interstitial H near the interface of Si3N4 on GaN(1-100), 0.0 Å into the GaN from interface 2, bonded to 1 N at charge +1, bonded to 1 Si at charge -1 by HISS (remark: one site in one model; its depth differs with its charge; the same calculation in HSE06 missed its lab check) => transition level above valence band of GaN (+1/-1) 3.96 eV
C on Ga's site with added H near the interface of Al2O3 on GaN(0001), 1.3 Å into the GaN from interface 1, the Ga face, (0001), of GaN against Al2O3 by DFT-r2SCAN (remark: one site in one model; one charge is only metastable; the passivant doesn't stay bonded at the defect; includes a wider rearrangement of the stack; the same calculation in HSE06 missed its lab check) => transition level above valence band of GaN (0/-2) 2.91 eV, transition level above valence band of GaN (-1/-2) 2.67 eV
interstitial H in the near-interface region of the SiO2/GaN(1-100) system, 0.1 Å into the amorphous SiO2 from interface 1, bonded to 1 N at charge +1, bonded to 1 N at charge -1 by HISS (remark: one site in one model; the H stays a proton, with its electrons on the stack's own atoms; the same calculation in HSE06 missed its lab check) => transition level above valence band of GaN (0/-1) 3.49 eV